Ni4In3Al3 (P2/m, #10) was studied in PW91, where its density of states within about 0.2 eV of the Fermi level equals 0.314 states/eV per atom.
Within PBE, AuAg2Sb3 (Fmm2) (on the lattice of AuAg2In3) (remark: doubtful) is found to have a density of states within about 0.2 eV of the Fermi level of 0.413 states/eV per atom.